{"formula": "hydroxylated α-quartz SiO2(0001) with 9.7 geminal silanols per nm²", "case": "etch step (*O)2Si(OH)2 + H2O(g) → (*O)Si(OH)3 + *OH (H2O breaking the Si-O back bond), 1.44 nm² slab cell", "xc": "ωB97M-V//r2SCAN+rVV10", "remark": "r2SCAN+rVV10 missed its lab check on barriers", "energy barrier from the adsorbed state [eV]": 1.91, "transition-state energy relative to the separated reactants [eV]": 1.47, "reverse activation barrier, E_a,rev [eV]": 1.20}
{"formula": "Si(111), with one H on each top Si atom", "case": "etch step (*Si)GeHF2 → *SiH + GeF2(g) (GeF2 leaving), 1.15 nm² cell", "xc": "ωB97M-V//r2SCAN+rVV10 with a CCSD(T) cluster correction", "remark": "r2SCAN+rVV10 missed its lab check on barriers", "activation energy E_a [eV]": 2.01, "reverse reaction barrier with the products still adsorbed [eV]": 1.60}
{"formula": "amorphous Si3N4 with 4.3 NH2 and 4.3 NH per 100 Å² of surface", "case": "reaction N-H* + Ru(cymene)(chd) → N-Ru(chd)(cymene·H)* (Ru(cymene)(chd) = (1,3-cyclohexadiene)(p-cymene)ruthenium), in-plane cell area 1.16 nm²", "xc": "rev-vdW-DF2//r2SCAN+rVV10", "remark": "r2SCAN+rVV10 missed its lab check on barriers; a lower path may exist; crowded by its periodic images; its edge-sharing tetrahedra may be unusually reactive; one patch of a glass that a learned potential made; the saddle may be that of another motion; the slab has a lower form", "reaction barrier from the adsorbed state [eV]": 1.70, "transition-state energy relative to the separated reactants [eV]": 0.81}
{"formula": "Si0.5Ge0.5(100) with Si–OH and Ge–H on every dimer, alternating between the two sides of the row", "case": "etch step (*Ge)2(*GeH)Si(OH) + HF(g) + HF(g) → (*Ge)2(*GeH)SiF + HF(g) + H2O(g) (HF replacing OH, with a second HF as the proton's relay), Si site with initial bond lengths Si-O 1.66 Å and Si-Ge 2.39, 2.39, 2.46 Å, breaking the 1.66 Å bond, 1.22 nm² cell", "xc": "RPBE//r2SCAN+rVV10", "remark": "r2SCAN+rVV10 missed its lab check on barriers; one random arrangement of the alloy", "activation energy E_a with respect to the adsorbed reactant state [eV]": 1.01, "transition-state energy relative to the separated reactants [eV]": 0.30, "E(TS) − E(adsorbed products) [eV]": 0.89, "ΔE_overall (maximum of later-state minus earlier-state energy, incl. desorption) [eV]": 1.01}